- TiAuTl2 in P4/mmm: MACE-MPA-0 (machine-learned potential) formation energy 0.1 eV per atom
- PbBi$_{3}$O$_{7}$ in C222$_{1}$, orthorhombic: optB88-vdW (remark: doubtful: it includes the strain energy of another functional's geometry) formation energy -1.2 eV per atom
- C$_{7}$H$_{8}$O$_{2}$Te in P$\bar{1}$, triclinic: MACE-MPA-0+D3(BJ) (machine-learned potential) (remark: doubtful: it relaxed to a cell whose proportions differ from the given one's by over 8%) formation energy -0.2 eV per atom
- Ca$_{2}$ZnAsSb in Cmc2$_{1}$, orthorhombic: r2SCAN formation energy -1.1 eV per atom
- Ti$_{3}$MoCo$_{4}$ in R$\bar{3}$m, rhombohedral: MACE-MPA-0 (machine-learned potential) formation energy -0.2 eV per atom
- HgIn$_{4}$As$_{4}$S in R3m, rhombohedral: r2SCAN formation energy -0.4 eV per atom
- rhombohedral samarium oxyfluoride: SOGGA (remark: doubtful: it includes the strain energy of another functional's geometry) formation energy -3.5 eV per atom
- Li$_{5}$HF$_{4}$ in R$\bar{3}$m, rhombohedral: r2SCAN formation energy -2.7 eV per atom
- SrScAg$_{2}$Ga$_{2}$ in P$\bar{3}$m1, trigonal: PBEsol formation energy -0.5 eV per atom
- Pt$_{3}$Ni$_{4}$Sn in C2/m, monoclinic: HSE06 (remark: doubtful: it includes the strain energy of another functional's geometry) formation energy -0.1 eV per atom
- Sr$_{2}$ZrPt$_{3}$Sb$_{4}$ in P$\bar{4}$m2, tetragonal: HSE06 formation energy -0.9 eV per atom
- strontium mononitride in C2/m, monoclinic: r2SCAN formation energy -0.7 eV per atom